Calculated properties

BaCaGa6SiGe (space group Amm2) was studied in r2SCAN meta-GGA, where its mean density of states in a window of roughly ±0.4 eV centred on E_F equals 0.229 states/eV per atom and its alloy formation enthalpy from the Amm2 parent compounds Ba2Ga6SiGe and Ca2Ga6SiGe equals 9.511 meV/atom.
Pd2NiZn (space group Fm-3m) was studied in GGA-PBEsol (remark: doubtful: the average over energy may be far from the value at the Fermi level itself, and can even change the other way), where its mean density of states in a window of roughly ±0.4 eV centred on E_F equals 1.249 states/eV per atom and its spin polarization P close to the Fermi level equals -44.86 %.
Zr2Pd4ZnAl (space group P-3m1) was studied in mTASK, where its mean density of states in a window of roughly ±0.4 eV centred on E_F equals 0.499 states/eV per atom.
Within WC, a substitutional Li impurity at the Al site in θ-Al2Cu (dopant: Li, 25%) is found to have a mean density of states in a window of roughly ±0.4 eV centred on E_F of 0.293 states/eV per atom.